compound, case, functional, remark, "slab energy in excess of the bulk crystal and free H2O at 0 K, divided by the total area of both surfaces [J/m^2]", E_form from bulk monoclinic P21/c and free molecular H2O at 0 K [meV per cation]
unsupported 8-cation-layer (101) slab cleaved from ferroelectric o-Hf0.5Zr0.5O2 (Pca21), "polar axis c, Hf and Zr in alternate planes, with 3 H2O taken up on each face per 37 Å² cell", LDA on r2SCAN+rVV10 geometries, not checked against measurements; includes the effect of the field from its faces' net charge; it may have no barrier to the lower form; only metastable, -0.332, -52.2